When K<sub>5</sub>Na(S<sub>2</sub>O<sub>6</sub>)<sub>2</sub>Cl<sub>2</sub> (P4/mnc, No. 128) is calculated with r2SCAN, the m<sub>h</sub>* (ab plane) is 9.9 mₑ and the m<sub>h</sub>* along c is 33 mₑ.
We ran r2SCAN on Cu2GaAlSe2S2 (C2) and found that its m<sub>h</sub>* along b is 0.85 mₑ, its hole effective mass at 14° from the c* axis is 1.1 mₑ and its effective hole mass along a direction 14° from the a axis is 1.3 mₑ.
When Rb<sub>2</sub>UO<sub>2</sub>Cl<sub>4</sub>·2H<sub>2</sub>O (P-1, No. 2) is calculated with r2SCAN, the effective hole mass along a direction 9° from the a axis is 2.1 mₑ, the hole effective mass at 11° from the normal to the ac plane is 5.8 mₑ and the hole effective mass at 4° from the c* axis is 20 mₑ.
When La<sub>3</sub>NbO<sub>4</sub>Se<sub>2</sub>F<sub>2</sub> (Pnma, No. 62) is calculated with r2SCAN, the m<sub>h</sub>* along b is 0.44 mₑ, the effective mass of holes in the a direction is 24 mₑ and the m<sub>h</sub>* along c is 31 mₑ.
We ran r2SCAN on Ca<sub>6</sub>N<sub>3</sub>H<sub>2</sub>Br (P-3m1, No. 164) and found that its m<sub>h</sub>* (ab plane) is 4.9 mₑ.
When KH<sub>2</sub>ICl<sub>8</sub> (P-1, No. 2) is calculated with r2SCAN+rVV10, the hole effective mass at 2° from the c axis is 0.71 mₑ, the effective mass of holes at an angle of 11° to [1−10] is 3.5 mₑ and the effective mass of holes at an angle of 23° to [110] is 9.1 mₑ.
When TlCoCrCl<sub>6</sub> (C2, No. 5) is calculated with r2SCAN+U+rVV10, the m<sub>h</sub>* along c is 0.63 mₑ, the m<sub>h</sub>* along b is 1.4 mₑ and the effective mass of holes in the a direction is 1.4 mₑ.
We ran r2SCAN+U+rVV10 on CsK2MnCl5 (I4/mcm) and found that its m<sub>h</sub>* (ab plane) is 32 mₑ and its m<sub>h</sub>* along c is 3.8 mₑ.
When SrS4O13 (C2/c) is calculated with r2SCAN, the hole effective mass at 3° from the c axis is 7.2 mₑ and the valence-band hole effective mass at an angle of 3° to the reciprocal axis a* is 44 mₑ.
We ran r2SCAN+U on MgCo<sub>3</sub>(P<sub>2</sub>O<sub>7</sub>)<sub>2</sub> (P2<sub>1</sub>/c, No. 14) and found that its m<sub>h</sub>* along c is 27 mₑ.
We ran r2SCAN on Na<sub>2</sub>PdO<sub>2</sub> (Immm, No. 71) and found that its effective mass of holes in the a direction is 1.3 mₑ, its m<sub>h</sub>* along c is 4.8 mₑ and its m<sub>h</sub>* along b is 7.6 mₑ.
When Cs<sub>2</sub>GeBr<sub>5</sub>F (I4mm, No. 107) is calculated with r2SCAN+rVV10, the m<sub>h</sub>* (ab plane) is 0.96 mₑ.
We ran r2SCAN+rVV10 on Tl<sub>3</sub>Bi<sub>2</sub>PuTe<sub>6</sub> (C2/m, No. 12) and found that its hole effective mass at 10° from the c* axis is 0.53 mₑ, its effective hole mass along a direction 10° from the a axis is 1.0 mₑ and its m<sub>h</sub>* along b is 1.1 mₑ.
We ran r2SCAN on CdIrF<sub>6</sub> (R-3, No. 148) and found that its m<sub>h</sub>* (ab plane) is 8.5 mₑ and its m<sub>h</sub>* along c is 13 mₑ.
When ordered Sr<sub>0.375</sub>Ca<sub>0.625</sub>Te (R-3m, No. 166) is calculated with r2SCAN+rVV10, the m<sub>h</sub>* (ab plane) is 0.62 mₑ and the m<sub>h</sub>* along c is 0.61 mₑ.
When Cs<sub>2</sub>Mg(SeO<sub>4</sub>)<sub>2</sub>·6H<sub>2</sub>O Tutton's salt is calculated with r2SCAN, the m<sub>h</sub>* along b is 23 mₑ and the valence-band hole effective mass at an angle of 13° to the reciprocal axis a* is 29 mₑ.
When Ba<sub>2</sub>Co<sub>9</sub>O<sub>14</sub> (R-3, No. 148) is calculated with r2SCAN+U, the m<sub>h</sub>* (ab plane) is 7.1 mₑ and the m<sub>h</sub>* along c is 4.2 mₑ.
When alpha-Co2P2O7 (P21/c) is calculated with r2SCAN+U, the m<sub>h</sub>* along b is 10 mₑ, the effective mass of holes at an angle of 4° to [10−1] is 12 mₑ and the effective mass of holes at an angle of 12° to [101] is 28 mₑ.
When C<sub>12</sub>H<sub>12</sub>Cl<sub>2</sub>N<sub>2</sub>O<sub>4</sub>S (P-1, No. 2) is calculated with r2SCAN+rVV10, the effective hole mass along a direction 16° from the a axis is 2.0 mₑ, the hole effective mass at 6° from the c* axis is 9.8 mₑ and the effective mass of holes at 15° to the b-axis is 13 mₑ.
We ran r2SCAN on YVRh<sub>2</sub>Sb<sub>2</sub> (Pmn2<sub>1</sub>, No. 31) and found that its effective mass of holes in the a direction is 0.62 mₑ and its m<sub>h</sub>* along c is 1.0 mₑ.
We ran r2SCAN on Na3MgIr2O6 (C2/m) and found that its m<sub>h</sub>* along b is 8.2 mₑ, its effective hole mass along a direction 10° from the a axis is 11 mₑ and its hole effective mass at 10° from the c* axis is 42 mₑ.
We ran r2SCAN+rVV10 on C<sub>12</sub>H<sub>12</sub>Cl<sub>6</sub>Cu<sub>2</sub>Zr (P2<sub>1</sub>/m, No. 11) and found that its hole effective mass at 2° from the c axis is 4.5 mₑ and its m<sub>h</sub>* along b is 4.8 mₑ.
We ran r2SCAN+rVV10 on Ca4Te3S (P2/c) and found that its hole effective mass at 4° from the c* axis is 0.35 mₑ, its m<sub>h</sub>* along b is 0.80 mₑ and its effective hole mass along a direction 4° from the a axis is 0.82 mₑ.
When AuAsO2 (C2) is calculated with r2SCAN+rVV10, the hole effective mass at 4° from the c axis is 0.13 mₑ, the valence-band hole effective mass at an angle of 4° to the reciprocal axis a* is 1.4 mₑ and the m<sub>h</sub>* along b is 5.6 mₑ.